Simulation summary

According to r2SCAN, meisserite (Na<sub>5</sub>UO<sub>2</sub>(HSO<sub>4</sub>)(SO<sub>4</sub>)<sub>3</sub>·H<sub>2</sub>O) has an elastic constant C<sub>44</sub> of 16.1 GPa, an elastic constant C<sub>55</sub> of 23.6 GPa, an elastic constant C<sub>66</sub> of 14.1 GPa, an elastic constant C<sub>14</sub> of 3.1 GPa, an elastic constant C<sub>15</sub> of 2.1 GPa and an elastic constant C<sub>16</sub> of 6.5 GPa.

At the r2SCAN level, Cu2MgSnSe4 (I-4) shows an elastic constant C<sub>11</sub> of 76.9 GPa, an elastic constant C<sub>12</sub> of 50.0 GPa, an elastic constant C<sub>13</sub> of 50.2 GPa, an elastic constant C<sub>33</sub> of 78.5 GPa, an elastic constant C<sub>44</sub> of 32.0 GPa and an elastic constant C<sub>66</sub> of 31.4 GPa.

According to r2SCAN, monoclinic GaRhY<sub>2</sub> (P2<sub>1</sub>/m) has an elastic constant C<sub>11</sub> of 106 GPa, an elastic constant C<sub>12</sub> of 77.3 GPa, an elastic constant C<sub>13</sub> of 68.5 GPa, an elastic constant C<sub>22</sub> of 102 GPa, an elastic constant C<sub>23</sub> of 77.1 GPa and an elastic constant C<sub>33</sub> of 81.3 GPa.

According to r2SCAN, monoclinic InSr<sub>5</sub> (C2/m) has an elastic constant C<sub>46</sub> of -2.7 GPa.

At the r2SCAN level, CaCuAu4Zn2 (R-3m) shows an elastic constant C<sub>11</sub> of 154 GPa, an elastic constant C<sub>12</sub> of 89.4 GPa, an elastic constant C<sub>13</sub> of 62.3 GPa, an elastic constant C<sub>33</sub> of 77.2 GPa, an elastic constant C<sub>44</sub> of 25.9 GPa and an elastic constant C<sub>14</sub> of -18.5 GPa.

At the r2SCAN level, monoclinic NaSO<sub>2</sub> (P2/c) (remark: elastically unstable) shows an elastic constant C<sub>46</sub> of 14.5 GPa.

At the r2SCAN level, orthorhombic CuSrAs<sub>2</sub> (Cmcm) shows an elastic constant C<sub>44</sub> of 29.2 GPa, an elastic constant C<sub>55</sub> of 15.4 GPa and an elastic constant C<sub>66</sub> of 45.6 GPa.

At the r2SCAN level, Pd9AuSb2 (P4/mmm) shows an elastic constant C<sub>11</sub> of 205 GPa, an elastic constant C<sub>12</sub> of 149 GPa, an elastic constant C<sub>13</sub> of 144 GPa, an elastic constant C<sub>33</sub> of 203 GPa, an elastic constant C<sub>44</sub> of 64.8 GPa and an elastic constant C<sub>66</sub> of 61.1 GPa.

At the r2SCAN+rVV10 level, rhombohedral Zr<sub>6</sub>BI<sub>12</sub> (R-3) shows an elastic constant C<sub>15</sub> of 0.2 GPa.

At the r2SCAN+U level, rhombohedral In<sub>3</sub>MnO<sub>6</sub> (R-3) shows an elastic constant C<sub>11</sub> of 246 GPa, an elastic constant C<sub>12</sub> of 106 GPa, an elastic constant C<sub>13</sub> of 135 GPa, an elastic constant C<sub>33</sub> of 255 GPa, an elastic constant C<sub>44</sub> of 69.8 GPa and an elastic constant C<sub>14</sub> of -9.8 GPa.

According to r2SCAN, orthorhombic TlF<sub>3</sub> (thallic fluoride) (Pnma) has an elastic constant C<sub>11</sub> of 162 GPa, an elastic constant C<sub>12</sub> of 67.3 GPa, an elastic constant C<sub>13</sub> of 80.9 GPa, an elastic constant C<sub>22</sub> of 121 GPa, an elastic constant C<sub>23</sub> of 37.2 GPa and an elastic constant C<sub>33</sub> of 82.1 GPa.

According to r2SCAN, tetragonal Sr<sub>6</sub>BP<sub>5</sub>O<sub>20</sub> (I-4c2) has an elastic constant C<sub>11</sub> of 117 GPa, an elastic constant C<sub>12</sub> of 47.0 GPa, an elastic constant C<sub>13</sub> of 49.4 GPa, an elastic constant C<sub>33</sub> of 148 GPa, an elastic constant C<sub>44</sub> of 36.9 GPa and an elastic constant C<sub>66</sub> of 29.5 GPa.